Computed values

isolated system of one neutral sodium atom and one neutral cesium atom, lowest-energy state found, ratio of the interatomic potential to the unscreened nuclear repulsion / scalar-relativistic r2SCAN (remark: not checked against measurements; the basis may hold a barely bound electron too tightly) / screening function at r = 0.35 Å 0.121